interstitial N at the metastable form of the coincidence interface of tetragonal MoSi2(110) with O-terminated α-quartz SiO2(0001), lowest-energy site, one solute atom per 1.59 nm², 9:7 surface unit cell match, twist angle 19°, SiO₂ strain 4.4% and 4% / r²SCAN (remark: an idealized interface, with no sites tried inside the SiO2; the partner has distorted; the clean interface may be only metastable; may not be fully relaxed; the host has moments that may be an artifact) / r_min(N–Si) measured from the solute: 1.73 Å / r_min(N–Mo) measured from the solute: 2.33 Å / Bader charge of the N solute: -2.09 e / site volume of the N solute from Voronoi tessellation: 15.5 Å^3
interstitial N at the coincidence interface of tetragonal MoSi2(110) with N-terminated WC-type TaN(0001), lowest-energy site, one solute atom per 0.71 nm², 4:9 surface unit cell match, twist angle 0.1°, TaN strain 2.8% and 2.5% / r²SCAN (remark: an idealized interface, with no sites tried inside the TaN) / r_min(N–Si) measured from the solute: 1.72 Å / r_min(N–Mo) measured from the solute: 2.34 Å / Bader charge of the N solute: -2.35 e / site volume of the N solute from Voronoi tessellation: 10.4 Å^3
interstitial N at the coincidence interface of tetragonal MoSi₂(110) with Ti-terminated TiN(111), lowest-energy site, one solute atom per 0.71 nm², 4:9 surface unit cell match, twist angle 0.1°, TiN strain 0.9% and 0.6% / r²SCAN (remark: an idealized interface, with no sites tried inside the TiN) / r_min(N–Si) measured from the solute: 1.75 Å / r_min(N–Ti) measured from the solute: 1.97 Å / r_min(N–Mo) measured from the solute: 2.18 Å / Bader charge of the N solute: -1.98 e / site volume of the N solute from Voronoi tessellation: 9.1 Å^3
N at the Ir(111)/β-Si₃N₄(0001) coincidence interface, lowest-energy site, one solute atom per 1.60 nm², 25:3 surface unit cell match, twist angle 30°, Si₃N₄ strain 3.2% and 3.2% / r²SCAN (remark: an idealized interface, with no sites tried inside the Si3N4) / r_min(N–Si) measured from the solute: 1.71 Å / r_min(N–Ir) measured from the solute: 1.90 Å / Bader charge of the N solute: -1.36 e / Hirshfeld magnetic moment of the N solute: 0.00 μB / site volume of the N solute from Voronoi tessellation: 13.1 Å^3
interstitial N at the coincidence interface of RuAl(110) with Si-terminated 3C-SiC(111), most stable site, one solute atom per 1.64 nm², matched at 13:20 surface cells, rotated by 16.1°, SiC strained by 0.8% and -1.3% / r²SCAN (remark: an idealized interface, with no sites tried inside the SiC) / r_min(N–Si) measured from the solute: 1.69 Å / r_min(N–Al) measured from the solute: 1.79 Å / r_min(N–Ru) measured from the solute: 2.03 Å / Bader charge of the N solute: -1.88 e / site volume of the N solute from Voronoi tessellation: 10.2 Å^3
interstitial N at the (113) twin boundary in C54 TiSi2, most stable site, one solute atom per 0.72 nm², with a the shortest axis and c the longest / r²SCAN / r_min(N–Si) measured from the solute: 1.82 Å / r_min(N–Ti) measured from the solute: 1.99 Å / Bader charge of the N solute: -2.06 e / site volume of the N solute from Voronoi tessellation: 9.6 Å^3
interstitial N at the (211) twin boundary in C11b MoSi2, most stable site, one solute atom per 0.85 nm² / r²SCAN / r_min(N–Si) measured from the solute: 1.81 Å / r_min(N–Mo) measured from the solute: 2.11 Å / Bader charge of the N solute: -2.24 e / site volume of the N solute from Voronoi tessellation: 9.7 Å^3
interstitial N at the coincidence interface of Si-terminated CoSi2(111) with β-Si3N4(0001), lowest-energy site, one solute atom per 0.49 nm², 4:1 surface unit cell match, twist angle 0°, Si₃N₄ strain -1.2% and -1.2% / r²SCAN (remark: an idealized interface, with no sites tried inside the Si3N4) / r_min(N–Si) measured from the solute: 1.65 Å / r_min(N–Co) measured from the solute: 1.92 Å / Bader charge of the N solute: -2.12 e / Hirshfeld magnetic moment of the N solute: 0.00 μB / site volume of the N solute from Voronoi tessellation: 11.2 Å^3
interstitial N at the coincidence interface of C54 TiSi2(001) with Si-terminated 3C-SiC(111), most stable site, one solute atom per 0.59 nm², matched at 3:7 surface cells, rotated by 10.7°, SiC strained by 1.6% and 1%, with a the shortest axis and c the longest / r²SCAN (remark: an idealized interface, with no sites tried inside the SiC) / r_min(N–Si) measured from the solute: 1.72 Å / r_min(N–Ti) measured from the solute: 2.11 Å / Bader charge of the N solute: -2.38 e / site volume of the N solute from Voronoi tessellation: 10.1 Å^3
N at the coincidence interface of Cu(111) with β-Si3N4(0001), most stable site, one solute atom per 0.50 nm², matched at 9:1 surface cells, rotated by 0°, Si3N4 strained by -0.3% and -0.3% / r²SCAN (remark: an idealized interface, with no sites tried inside the Si3N4) / r_min(N–Si) measured from the solute: 1.74 Å / r_min(N–Cu) measured from the solute: 1.94 Å / Bader charge of the N solute: -1.66 e / site volume of the N solute from Voronoi tessellation: 9.3 Å^3